DFT results

(1,3-cyclohexadiene)(p-cymene)ruthenium adsorbed on a full inhibitor layer of (dimethylamino)trimethylsilane (bound by SiMe3(NMe2) + H* → SiC3H9* + C2H7N; 2.8 per nm²), less one molecule per cell, on amorphous SiO2 surface bearing 4.1 OH groups per nm² (slab cell with a surface area of 1.45 nm²) was studied in r²SCAN+rVV10 (remark: not checked against measurements; one patch of a glass that a learned potential made; the slab has a lower form), where its molecular adsorption energy (negative if bound) equals -0.90 eV.